Simulation summary

| formula | space group | case | theory | result | measured |
|---|---|---|---|---|---|
| HgCdTe2 | I-42d, No. 122 | - | r2SCAN+rVV10 | density 6.81 g/cm3; formation energy with respect to competing phases 5 meV/atom; E_coh per atom 2.10 eV/atom | - |
| Ni3Pt8Be | P-3m1, No. 164 | - | DFT (r2SCAN) | density 17.34 g/cm3; formation energy with respect to competing phases 48 meV/atom; E_coh per atom 5.47 eV/atom; electronic DOS g(EF) 0.49 per eV per atom | - |
| Ca3Ga2Te2O12 | P1, No. 1 | - | DFT (r2SCAN) | density 5.31 g/cm3; formation energy with respect to competing phases 68 meV/atom; E_coh per atom 4.77 eV/atom | - |
| RbNaY2O4 | P63mc, No. 186 | - | DFT (r2SCAN) | density 4.67 g/cm3; E_coh per atom 5.65 eV/atom | - |
| Au2Ti4N3 | P-3m1, No. 164 | - | DFT (r2SCAN) | density 9.56 g/cm3; formation energy with respect to competing phases 32 meV/atom; E_coh per atom 5.85 eV/atom; electronic DOS g(EF) 0.56 per eV per atom | - |
| YbIr2Ge2 | P4/nmm, No. 129 | - | DFT (r2SCAN) | density 13.14 g/cm3; formation energy with respect to competing phases 30 meV/atom; E_coh per atom 5.55 eV/atom; electronic DOS g(EF) 0.69 per eV per atom | - |
| GaAsO4 | Cmcm | - | r2SCAN+rVV10 | density 5.26 g/cm3; formation energy with respect to competing phases 15 meV/atom; E_coh per atom 4.61 eV/atom | GaAsO4 (hexagonal, P3121): density 4.2 g/cm³ |
| Ta3N2 | P63/mmc | no spin | DFT (r2SCAN) | density 15.27 g/cm3; E_coh per atom 7.63 eV/atom; electronic DOS g(EF) 0.278 per eV per atom | - |
| Ta3NbGeC3S | C2/m | - | DFT (r2SCAN) | density 10.68 g/cm3; formation energy with respect to competing phases 137 meV/atom; E_coh per atom 7.24 eV/atom; electronic DOS g(EF) 0.33 per eV per atom | - |
| Ti6ZnSb | P-6m2, No. 187 | - | r2SCAN+rVV10 | density 5.87 g/cm3; formation energy with respect to competing phases 28 meV/atom; E_coh per atom 4.52 eV/atom; electronic DOS g(EF) 0.73 per eV per atom | - |
| SiO2 | I4/m | - | DFT (r2SCAN) | density 1.71 g/cm3; formation energy with respect to competing phases 21 meV/atom; E_coh per atom 6.45 eV/atom | SiO2 (phase not stated): cohesive energy 433 kcal/mol, or 6.26 eV per atom; SiO2 (α-tridymite): density 2.27 g/cm³ (298 K) |
| Ni3In2Si2 | P21/m, No. 11 | - | DFT (r2SCAN) | density 7.25 g/cm3; E_coh per atom 4.32 eV/atom; electronic DOS g(EF) 0.26 per eV per atom | - |
| Na6MgScAl3SnO12 | C2, No. 5 | - | DFT (r2SCAN) | density 3.98 g/cm3; formation energy with respect to competing phases 47 meV/atom; E_coh per atom 5.12 eV/atom | - |
| SrRuSi | P4/nmm, No. 129 | - | DFT (r2SCAN) | density 4.70 g/cm3; formation energy with respect to competing phases -17 meV/atom; E_coh per atom 4.90 eV/atom; electronic DOS g(EF) 0.28 per eV per atom | - |
| Ag4ScSn3Te8 | R-3m, No. 166 | - | DFT (r2SCAN) | density 6.65 g/cm3; formation energy with respect to competing phases 15 meV/atom; E_coh per atom 3.08 eV/atom; electronic DOS g(EF) 0.24 per eV per atom | - |
| Ni11Ge2BTe3 | Amm2 | - | DFT (r2SCAN) | density 7.66 g/cm3; formation energy with respect to competing phases 124 meV/atom; E_coh per atom 4.35 eV/atom; electronic DOS g(EF) 0.49 per eV per atom | - |
| MgCdBe2Te4 | Pc | - | r2SCAN+rVV10 | density 5.00 g/cm3; formation energy with respect to competing phases 28 meV/atom; E_coh per atom 3.21 eV/atom | - |
| monoclinic titanium(II) oxide | - | - | DFT (r2SCAN) | density 4.95 g/cm3; formation energy with respect to competing phases 55 meV/atom; E_coh per atom 6.51 eV/atom; electronic DOS g(EF) 0.12 per eV per atom | density 4.93 g/cm³ (α, monoclinic, theoretical density); TiO (cubic, Fm-3m): cohesive energy 6.42 eV per atom (atomization enthalpy at 298 K, thermochemical cycle) |
| Dy5Lu3Ru2Sn2 | F-43m, No. 216 | - | DFT (r2SCAN) | density 9.68 g/cm3; electronic DOS g(EF) 0.63 per eV per atom | - |
| Hf3GaC2 | R-3m, No. 166 | - | DFT (r2SCAN) | density 11.61 g/cm3; formation energy with respect to competing phases 13 meV/atom; E_coh per atom 7.13 eV/atom; electronic DOS g(EF) 0.19 per eV per atom | - |
| Mg4Rh7As6 | Im-3m, No. 229 | - | DFT (r2SCAN) | density 7.96 g/cm3; formation energy with respect to competing phases -72 meV/atom; E_coh per atom 4.36 eV/atom; electronic DOS g(EF) 0.33 per eV per atom | - |
| orthorhombic NiGe | Pnma | - | r2SCAN-L | density 8.04 g/cm3; electronic DOS g(EF) 0.31 per eV per atom | - |
| Ba16OTe15 | R3m, No. 160 | - | r2SCAN+rVV10 | density 5.01 g/cm3; E_coh per atom 4.49 eV/atom | - |
| Y2GeS4 | Fd-3m, No. 227 | - | r2SCAN+rVV10 | density 3.55 g/cm3; formation energy with respect to competing phases 107 meV/atom; E_coh per atom 5.28 eV/atom | - |
| Gd15TiO24 | C2, No. 5 | - | DFT (r2SCAN) | density 7.51 g/cm3; formation energy with respect to competing phases 30 meV/atom; E_coh per atom 6.99 eV/atom | - |
| YHg2Te4 | R-3m, No. 166 | - | r2SCAN+rVV10 | density 6.82 g/cm3; formation energy with respect to competing phases 117 meV/atom; E_coh per atom 2.83 eV/atom; electronic DOS g(EF) 0.43 per eV per atom | - |
| RbBa3Pt8 | R3m | - | DFT (r2SCAN) | density 13.51 g/cm3; E_coh per atom 5.08 eV/atom; electronic DOS g(EF) 0.251 per eV per atom | - |
| Sr5NiPd3Zn | Cmc21, No. 36 | - | DFT (r2SCAN) | density 5.27 g/cm3; formation energy with respect to competing phases 46 meV/atom; E_coh per atom 3.15 eV/atom; electronic DOS g(EF) 0.42 per eV per atom | - |
| Sr3Fe2O6 | R-3c, No. 167 | - | r2SCAN+U | density 5.31 g/cm3; formation energy with respect to competing phases 61 meV/atom | - |
| Hf3Ni2Ge3 | Cmcm, No. 63 | - | DFT (r2SCAN) | density 11.38 g/cm3; formation energy with respect to competing phases 36 meV/atom; E_coh per atom 5.74 eV/atom; electronic DOS g(EF) 0.44 per eV per atom | - |
| Ba2IrTaO6 | Fm-3m, No. 225 | - | DFT-PBEsol | density 9.44 g/cm3; formation energy with respect to competing phases 18 meV/atom | - |
| Ni7Zn4Te2 | P4mm, No. 99 | - | DFT (r2SCAN) | density 8.62 g/cm3; formation energy with respect to competing phases 66 meV/atom; E_coh per atom 3.49 eV/atom; electronic DOS g(EF) 0.48 per eV per atom | - |